First-principles data

## RbTlBa2Cl6 (space group R3)
LDA results
E_form: -2.22 eV atom⁻¹

## In3GaAlN5 (space group R3m)
vdW-DF results
remark: doubtful: it includes the strain energy of another functional's geometry
E_form: -0.31 eV atom⁻¹

## Sn2Pt2S6TeSe (space group Cm)
LDA results
remark: doubtful: it includes the strain energy of another functional's geometry
E_form: -0.45 eV atom⁻¹

## BaS2O6 (space group R3)
HSE06+D3(BJ) results
E_form: -1.88 eV atom⁻¹

## GaAl2Sb3 (space group Imm2)
PET-OMat-S (machine-learned potential) results
E_form: -0.14 eV atom⁻¹

## CaAg3Si2 (space group Cmmm)
HSE results
E_form: -0.05 eV atom⁻¹

## Ti2VWN2 (space group P4mm)
r²SCAN+SOC results
E_form: -0.58 eV atom⁻¹

## Pb6S5Te (space group C2/m)
AM05 results
E_form: -0.44 eV atom⁻¹

## SnSi8C (space group R3m)
r²SCAN+SOC results
E_form: 0.29 eV atom⁻¹

## Cu4Sn2Se3STe2 (space group P1)
HSE results
E_form: -0.34 eV atom⁻¹

## Pd5CdAs (space group P4/mmm)
HSE results
remark: doubtful: it includes the strain energy of another functional's geometry
E_form: -0.57 eV atom⁻¹

## Ge3Si2C (space group I-4m2)
GGA-PBEsol results
E_form: 0.38 eV atom⁻¹

## Au3Al2GaSe6 (space group C2/m)
rMS-RPBEl results
E_form: -0.39 eV atom⁻¹

## LiO4Cl (space group I-42m)
LDA results
E_form: -0.91 eV atom⁻¹
lab value: LiO4Cl (Pnma): formation enthalpy -375.3 kJ/mol (298 K)

## Sc4As3Te (space group Cmmm)
r²SCAN+SOC results
E_form: -1.57 eV atom⁻¹

## Ag2CuSbS4 (space group I-42m)
HSE results
E_form: -0.22 eV atom⁻¹

## Sn3Si5 (space group R3m)
MS-PBEl results
E_form: 0.20 eV atom⁻¹

## As4SeS3Br4 (space group Cm)
SCAN results
remark: doubtful: it includes the strain energy of another functional's geometry
E_form: -0.38 eV atom⁻¹

## La2ScAu (space group P4mm)
vdW-DF results
E_form: -0.36 eV atom⁻¹

## Fe2P-type Pt2Ge (space group P-62m)
LAK results
remark: doubtful: it includes the strain energy of another functional's geometry
E_form: -0.35 eV atom⁻¹

## Pb3SnSSe3 (space group Cm)
r²SCAN results
E_form: -0.61 eV atom⁻¹

## Cd3Hg5S6Se2 (space group P3m1)
r²SCAN results
E_form: -0.44 eV atom⁻¹

## ZnPtPd2 (space group P4/mmm)
HSE results
remark: doubtful: it includes the strain energy of another functional's geometry
E_form: -0.41 eV atom⁻¹

## LiGaSn (space group Fmmm)
PET-OMat-S (machine-learned potential) results
E_form: -0.16 eV atom⁻¹

## BaCuYSe3 (space group P2_1/m)
GGA-PBEsol results
E_form: -1.59 eV atom⁻¹

## FeNi2Te4 (space group C2/m)
WC results
remark: doubtful: it includes the strain energy of another functional's geometry
E_form: -0.03 eV atom⁻¹

## Ni2CuSn (space group I4/mmm)
SCAN results
remark: doubtful: it includes the strain energy of another functional's geometry
E_form: -0.10 eV atom⁻¹

## CdTa2O6 (space group C2/m)
HSE results
remark: doubtful: it includes the strain energy of another functional's geometry
E_form: -2.57 eV atom⁻¹

## In5GaSe6 (space group Cm)
HSE06+D3(BJ) results
E_form: -0.58 eV atom⁻¹

## Mg2Ni3PdAl2 (space group I4mm)
r²SCAN results
E_form: -0.51 eV atom⁻¹

## KTlInTaSe4 (space group I222)
N12 results
E_form: -0.64 eV atom⁻¹

## Y3Sc2InN6 (space group C2/m)
r²SCAN results
E_form: -1.64 eV atom⁻¹